Computed values

Ti$_3$PdSi$_4$ [Pm] (+2% equibiaxial strain in (001)) was studied in r2SCAN meta-GGA, where its length of lattice vector a equals 5.038 Å, its lattice constant b equals 3.742 Å, its c lattice constant equals 6.367 Å, its crystal density equals 5.013 g/cc, its mean distance to the closest neighbouring atom equals 2.499 Å and its shortest Pd nearest-neighbour distance equals 2.534 Å.

Gd$_2$Co$_9$C$_6$ [P6/mmm] was studied in PBE+U, where its length of lattice vector a equals 5.013 Å and its c lattice constant equals 8.246 Å.